Ir(acac)3* + H* → Ir(acac)2* + Hacac* on Ir(100), Hacac: acetylacetone (enol), acac: acetylacetonate by rev-vdW-DF2 (remark: this method puts whole depositions too far uphill) → reaction energy (each species adsorbed separately) -2.20 eV